Simulation summary

| Formula | System | Method | Remark | Result |
|---|---|---|---|---|
| amino-functionalized (001) facet of monoclinic-phase HfO₂, carrying 3.8 NH₂ bridges and 3.8 OH bridges per nm² | surface Hf atom (bonded to 5 O and N, and to O of the adsorbate; 1.1 Å below the adsorbate-free surface's top heavy atom) beside intact adsorbed hexafluoroacetylacetone (enol), θ = 0.95 nm⁻² | HSE06 ΔSCF on r2SCAN+rVV10 geometries | its lab check passed, but had no case like this; the surface is metastable, as it has a lower form; at best metastable, as a reacted form is lower; a bond of the surface opens; less sure for a transition metal in a compound | Hf 4f7/2 binding energy shift relative to the substrate peak -0.10 eV |
| HfF₄(100) | ligand transfer F* + Al(CH3)3 → CH3* + AlF(CH3)2, which hands CH3 to a top Hf atom (originally bonded to 6 F; already with 2 CH3 in place of as many F), 1.52 nm² surface cell | HSE06-D3(BJ)//r2SCAN+rVV10 | not checked against measurements; the ligand ends on another atom; the product has a lower form | reaction energy ΔE = E(separated products) − E(separated reactants) 1.33 eV |
| interstitial O near the interface of Al2O3 on Ge(001) | 6.3 Å into the amorphous Al2O3 from interface 2, the lower (001) face of Ge against Al2O3, bonded to 1 Al + 1 O at charge 0 | r²SCAN | one site in one model; shallow levels aren't counted | defect charge stable across the Ge bandgap 0.00 e |
| MgZnO2 (Pmc21) with H on 1.56% of the O sites (6.6×10²⁰ cm⁻³) | ordered alloy, periodic array of neutral dopants, site beside 2 Mg and 2 Zn, at the undoped r2SCAN lattice, site symmetry m, no spin-orbit coupling | LAK on r2SCAN geometries | the same calculation in HSE06 missed its lab check; another form is close in energy, and other methods may prefer it | optical m* for n-type carriers 0.511 m_0; bare plasma frequency ω_p 1.34 eV |